Computed values

Formula  Case  Functional  Remark  Result
amorphous indium gallium zinc oxide with an atomic ratio of In:Ga:Zn = 1:4:1  O atom (bonded to 2 Ga and 1 Zn at 1.83 to 1.97 Å), defect-free quenched configuration #4  HSE06 on r2SCAN geometries  such values missed their lab check; a learned potential made the glass  ¹⁷O quadrupolar coupling constant C_Q 3.90 MHz
indium zinc oxide (amorphous, 1 In per 1 Zn)  O atom (neighbours Zn at 1.95 Å (which has 4 O), In at 2.07 Å (5 O), In at 2.14 Å (6 O), In at 2.25 Å (5 O); 2.55 Å from the defect) at an O vacancy (charge 0; the missing O was bonded to 3 In and 1 Zn; nearest metals Zn at 1.6 Å, In at 2.0 Å, In at 2.0 Å, In at 2.9 Å and In at 3.1 Å)  r²SCAN  such values missed their lab check; a learned potential made the glass; the sign means little, as η is near 1  ¹⁷O quadrupolar coupling constant C_Q -1.56 MHz; quadrupolar asymmetry parameter ηQ 1
non-crystalline In2O3  O atom (bonded to 4 In; 3.71 Å from the defect) at an O vacancy (charge +2; the missing O was bonded to 3 In; nearest metals In at 2.1 Å, In at 2.2 Å, In at 2.5 Å, In at 3.4 Å and In at 3.8 Å)  r²SCAN  such values missed their lab check; a learned potential made the glass  ¹⁷O quadrupolar coupling constant C_Q 1.68 MHz; quadrupolar asymmetry parameter ηQ 0.88
amorphous In-Ga-Zn oxide (In:Ga:Zn = 3:2:1)  O atom (bonded to 3 In; 3.19 Å from the defect) at interstitial H (charge +1; as a hydroxyl; nearest metals Ga at 2.5 Å, In at 2.6 Å, Ga at 2.6 Å, In at 2.7 Å and In at 2.8 Å)  HSE06 on r2SCAN geometries  such values missed their lab check; a learned potential made the glass  ¹⁷O quadrupolar coupling constant C_Q 5.22 MHz
non-crystalline Ga2O3  O atom (bonded to 4 Ga; 3.35 Å from the defect) at interstitial H (charge -1; as a hydroxyl; nearest metals Ga at 2.5 Å, Ga at 2.6 Å, Ga at 2.9 Å, Ga at 3.2 Å and Ga at 3.2 Å)  LAK on r2SCAN geometries  such values missed their lab check; a learned potential made the glass; it may ionize in a larger cell; metals trap two of the electrons; the sign means little, as η is near 1  ¹⁷O quadrupolar coupling constant C_Q 2.20 MHz
amorphous indium gallium zinc oxide with an atomic ratio of In:Ga:Zn = 3:1:1  O atom (bonded to 2 In and 1 Ga; 1.75 Å from the defect) at interstitial H (charge +1; as a hydroxyl; nearest metals In at 2.6 Å, Ga at 2.7 Å, In at 2.7 Å, In at 2.9 Å and In at 3.0 Å)  LAK on r2SCAN geometries  such values missed their lab check; a learned potential made the glass  ¹⁷O quadrupolar coupling constant C_Q 2.05 MHz
gallium zinc oxide (amorphous, 2 Ga per 1 Zn)  O atom (bonded to 2 Ga and 1 Zn at 1.82 to 2.03 Å) (the lower in coupling of 2 such), defect-free quenched configuration #3  HSE06 on r2SCAN geometries  such values missed their lab check; a learned potential made the glass; the sign means little, as η is near 1  ¹⁷O quadrupolar coupling constant C_Q -5.35 MHz
indium gallium oxide (amorphous, 1 In per 1 Ga)  O atom (bonded to 3 In and 1 Ga; 2.85 Å from the defect) at an O vacancy holding one H (charge -1; as H on metal; the missing O was bonded to 2 In and 2 Ga; nearest metals Ga at 2.3 Å, In at 2.3 Å, Ga at 2.5 Å, In at 2.7 Å and Ga at 2.8 Å)  r²SCAN  such values missed their lab check; a learned potential made the glass; it may ionize in a larger cell; metals trap two of the electrons, and in HSE06 such forms are almost never as stable as charge +1  ¹⁷O quadrupolar coupling constant C_Q -3.36 MHz; quadrupolar asymmetry parameter ηQ 0.62
indium gallium oxide (amorphous, 2 In per 1 Ga)  O atom (bonded to 3 In and 1 Ga; 3.81 Å from the defect) at an O vacancy (charge +2; the missing O was bonded to 4 In; nearest metals In at 1.8 Å, In at 2.3 Å, In at 2.5 Å, In at 2.8 Å and Ga at 3.5 Å)  HSE06 on r2SCAN geometries  such values missed their lab check; a learned potential made the glass; includes a lasting rearrangement of the glass; the sign means little, as η is near 1  ¹⁷O quadrupolar coupling constant C_Q -2.53 MHz
amorphous indium gallium zinc oxide with an atomic ratio of In:Ga:Zn = 4:1:1  O atom (bonded to 2 In and 2 Zn at 2.07 to 2.15 Å), defect-free quenched configuration #7  HSE06 on r2SCAN geometries  such values missed their lab check; a learned potential made the glass  ¹⁷O quadrupolar coupling constant C_Q -2.11 MHz
amorphous Ga-Zn oxide (Ga:Zn = 1:2)  O atom (bonded to 4 Zn; 2.83 Å from the defect) at an O vacancy holding one H (charge -1; as H on metal; the missing O was bonded to 1 Ga and 3 Zn; nearest metals Zn at 1.8 Å, Zn at 1.9 Å, Ga at 2.3 Å, Zn at 2.4 Å and Zn at 3.3 Å)  r²SCAN  such values missed their lab check; a learned potential made the glass; metals trap two of the electrons, and in HSE06 such forms are almost never as stable as charge +1; includes a lasting rearrangement of the glass  ¹⁷O quadrupolar coupling constant C_Q -1.61 MHz; quadrupolar asymmetry parameter ηQ 0.27
amorphous indium gallium zinc oxide with an atomic ratio of In:Ga:Zn = 1:3:6  O atom (neighbours Ga at 1.81 Å (which has 4 O), Zn at 1.89 Å (4 O), Zn at 1.93 Å (3 O); 3.2 Å from the defect) at an O vacancy holding one H (charge -1; as H on metal; the missing O was bonded to 1 Ga and 3 Zn; nearest metals Zn at 1.7 Å, Ga at 1.8 Å, Zn at 2.1 Å, Zn at 2.1 Å and Ga at 3.4 Å)  r²SCAN  such values missed their lab check; a learned potential made the glass; it may ionize in a larger cell; metals trap two of the electrons, and in HSE06 such forms are almost never as stable as charge +1  ¹⁷O quadrupolar coupling constant C_Q 5.12 MHz; quadrupolar asymmetry parameter ηQ 0.75
indium gallium oxide (amorphous, 1 In per 5 Ga)  O atom (bonded to 3 Ga; 2.41 Å from the defect) at an O vacancy holding one H (charge -1; as H on metal; the missing O was bonded to 3 Ga; nearest metals Ga at 1.6 Å, Ga at 1.8 Å, Ga at 2.5 Å, Ga at 3.4 Å and Ga at 3.6 Å)  r²SCAN  such values missed their lab check; a learned potential made the glass; metals trap two of the electrons, and in HSE06 such forms are almost never as stable as charge +1  ¹⁷O quadrupolar coupling constant C_Q 5.60 MHz; quadrupolar asymmetry parameter ηQ 0.51
amorphous In-Ga-Zn oxide (In:Ga:Zn = 2:1:3)  O atom (bonded to 1 In and 2 Zn; to 1 In, 1 Ga and 2 Zn without the defect; 3.53 Å from the defect) at an O vacancy holding one H (charge -1; as H on metal; the missing O was bonded to 2 In and 1 Ga; nearest metals In at 1.9 Å, Ga at 1.9 Å, In at 2.4 Å, Zn at 2.6 Å and Zn at 3.3 Å)  r²SCAN  such values missed their lab check; a learned potential made the glass; it may ionize in a larger cell; metals trap two of the electrons, and in HSE06 such forms are almost never as stable as charge +1  ¹⁷O quadrupolar coupling constant C_Q -4.49 MHz; quadrupolar asymmetry parameter ηQ 0.70
amorphous In-Ga-Zn oxide (In:Ga:Zn = 1:2:1)  O atom (bonded to 2 In and 1 Ga; 2.91 Å from the defect) at an O vacancy (charge 0; the missing O was bonded to 1 In and 2 Ga; nearest metals Ga at 1.4 Å, Ga at 1.5 Å, In at 3.3 Å, In at 3.4 Å and Ga at 3.5 Å)  r²SCAN  such values missed their lab check; a learned potential made the glass; includes a lasting rearrangement of the glass  ¹⁷O quadrupolar coupling constant C_Q 5.94 MHz; quadrupolar asymmetry parameter ηQ 0.86
indium zinc oxide (amorphous, 5 In per 1 Zn)  O atom (bonded to 2 In and 2 Zn; 2.88 Å from the defect) at interstitial H (charge -1; as a hydroxyl; nearest metals Zn at 2.2 Å, In at 2.4 Å, In at 2.5 Å, In at 2.7 Å and In at 3.1 Å)  HSE06 on r2SCAN geometries  such values missed their lab check; a learned potential made the glass; the structure isn't a minimum in HSE06; it may ionize in a larger cell; metals trap two of the electrons, and in HSE06 such forms are almost never as stable as charge +1; includes a lasting rearrangement of the glass  ¹⁷O quadrupolar coupling constant C_Q 1.78 MHz